crystal  symmetry  case  method  remark  result
molybdenum(110) [Im-3m]/Bi2Al4O9(001) [Pbam]  -  -  r2SCAN+rVV10  -  shortest interatomic distance across the interface 2.10 Å; potential step due to the interface dipole 1.22 eV
Cu3AsS4(110) [Pmn2_1]/tin dioxide (100) [P4_2/mnm]  -  -  r2SCAN+rVV10  -  ideal work of separation 0.442 J/m²; shortest interatomic distance across the interface 2.04 Å; potential step due to the interface dipole -0.959 eV
bismuth selenide (0001) [R-3m]/barium tungstate (112) [I4_1/a]  -  -  r2SCAN+rVV10  -  ideal work of separation 0.353 J/m²; shortest interatomic distance across the interface 2.86 Å; potential step due to the interface dipole -0.0760 eV
P4/mbm RbAlF4(100) on F-43m CdTe(110)  -  -  r2SCAN+rVV10  -  ideal work of separation 0.235 J/m²; shortest interatomic distance across the interface 2.41 Å; potential step due to the interface dipole -0.474 eV
Ta5Ge3(211) [I4/mcm]/barium tungstate (101) [I4_1/a]  -  -  r2SCAN+rVV10  this method failed a lab check: work of separation  ideal work of separation 1.11 J/m²
platinum(111) [Fm-3m]/Sb2Te2Se(0001) [R-3m]  -  -  r2SCAN+rVV10  -  shortest interatomic distance across the interface 2.55 Å; potential step due to the interface dipole 1.30 eV
molybdenum dioxide (101) [P4_2/mnm]/CaNb2O4(010) [Pbcm]  -  -  r2SCAN+rVV10  this method failed a lab check: work of separation  ideal work of separation 1.28 J/m²
Pt6Si5(001) [P2_1/m]/cadmium sulfide (110) [F-43m]  -  -  r2SCAN+rVV10  -  shortest interatomic distance across the interface 2.15 Å; potential step due to the interface dipole 0.151 eV
R-3m Ba3Nb2O8(0001) on P-3m1 La2O2Se(0001), fit 2  -  -  r2SCAN+rVV10 with HSE06 band edges  -  VBO (film relative to the substrate) -2.79 eV; CBO (film relative to the substrate) 0.135 eV
carbon(110) [Fd-3m]/zirconia(100) [Pca2_1] heterojunction, coincidence cell 4  -  -  r2SCAN+rVV10 with HSE06 band edges  -  VBO (film relative to the substrate) 2.22 eV; CBO (film relative to the substrate) 2.02 eV
Fm-3m Pt(111) on R-3c InBO3(10-14)  -  -  r2SCAN+rVV10  -  shortest interatomic distance across the interface 2.10 Å; potential step due to the interface dipole 0.0163 eV
Im-3m Li(110) on Cmcm NbB(010)  -  -  r2SCAN+rVV10  -  ideal work of separation 2.11 J/m²; shortest interatomic distance across the interface 2.38 Å; ΔΦ (film relative to the substrate) -0.857 eV
magnesium cyanamide (11-20) [R-3m]/tin dioxide (101) [P4_2/mnm], coincidence cell 3  -  -  r2SCAN+rVV10  -  ideal work of separation 1.10 J/m²; shortest interatomic distance across the interface 2.00 Å; potential step due to the interface dipole -1.25 eV
LuFe4Ge2  No. 58  (0 1 0) facet  r2SCAN  -  vacuum work function 3.62 eV
interface between ReRh and a-Al2O3  -  -  r2SCAN  a learned potential made the glass; this method failed a lab check: effective work function on HfO₂  gate electrode EWF 4.63 eV
Rh2Si on AlAs(001)  -  -  r2SCAN with HSE06 band edges  this method failed a lab check: a barrier's change between two contacts on one III–V crystal; this method failed a lab check: a barrier's change between two nitrides or other such compounds on Si or Ge  φBn 0.902 eV; φBp 1.09 eV
I4/mmm In(101) on R-3m Al4C3(0001)  -  -  r2SCAN+rVV10 with HSE06 band edges  this method failed a lab check: a barrier's change between two metals on one substrate  φBn 0.490 eV; φBp 1.65 eV
neodymium antimonide (100) [Fm-3m]/AlInAs2(100) [P-4m2] [zincblende (110)] stack  -  -  r2SCAN+rVV10 with HSE06 band edges  this method failed a lab check: a barrier's change between two metals on one substrate; 4f levels left out  φBn 0.520 eV; φBp 0.878 eV
R-3m KLaO2(10-14) on P63mc InN(10-10), fit 4  -  -  r2SCAN+rVV10 with HSE06 band edges  -  VBO (film relative to the substrate) -0.984 eV; CBO (film relative to the substrate) 3.46 eV
Cmc21 Cs2S3(110) on P-3m1 SnSe2(0001)  -  -  r2SCAN+rVV10  -  ideal work of separation 0.291 J/m²; shortest interatomic distance across the interface 3.47 Å; potential step due to the interface dipole -2.00 eV
I4/mcm SrS2(001) on I-43d Th3P4(100)  -  -  r2SCAN+rVV10 with HSE06 band edges  -  VBO (film relative to the substrate) -0.0274 eV; CBO (film relative to the substrate) 1.80 eV
potassium fluoride (100) [Fm-3m]/yttrium scandate (100) [Pnma]  -  -  r2SCAN+rVV10  -  ideal work of separation 0.689 J/m²; shortest interatomic distance across the interface 2.13 Å; potential step due to the interface dipole -2.67 eV
strontium zirconate (110) [Pm-3m]/titanium dioxide (110) [P4_2/mnm] heterojunction, coincidence cell 2  -  -  r2SCAN+rVV10 with HSE06 band edges  -  VBO (film relative to the substrate) -0.649 eV; CBO (film relative to the substrate) 0.825 eV
Ta2B  I4/mcm  -  r2SCAN  -  bulk modulus 261 GPa
lanthanum oxybromide (001) [P4/nmm]/gallium nitride (110) [F-43m] heterojunction  -  -  r2SCAN+rVV10 with HSE06 band edges  -  VBO (film relative to the substrate) -1.47 eV; CBO (film relative to the substrate) 0.546 eV
P6/mmm AlB2(0001) on F-43m SiGe(110)  -  -  r2SCAN+rVV10  this method failed a lab check: work of separation  ideal work of separation 1.87 J/m²
Pnnm OsSb2(010) on P-4m2 AlInAs2(100) [zincblende (110)]  -  -  r2SCAN+rVV10 with HSE06 band edges  -  VBO (film relative to the substrate) -0.124 eV; CBO (film relative to the substrate) -0.638 eV
gold(111) [Fm-3m]/zinc telluride (110) [F-43m]  -  -  r2SCAN+rVV10  this method failed a lab check: work of separation  ideal work of separation 0.870 J/m²
chalcopyrite cadmium silicon arsenide  -  -  HSE06  -  assured HSE06 hole DOS effective mass 0.29 mₑ
thorium disulfide (001) [Pnma]/calcium tungstate (112) [I4_1/a]  -  -  r2SCAN+rVV10  -  ideal work of separation 1.07 J/m²; shortest interatomic distance across the interface 2.25 Å; potential step due to the interface dipole 0.275 eV
interface between Ni3Cu and a-SiO2  -  -  r2SCAN  a learned potential made the glass  gate electrode EWF 4.24 eV; work function of the separated electrode 4.40 eV; work of separation W_sep without relaxation 0.684 J/m²
titanium disilicide (010) [Fddd]/carbon(100) [Fd-3m]  -  -  r2SCAN+rVV10  this method failed a lab check: work of separation  ideal work of separation 3.31 J/m²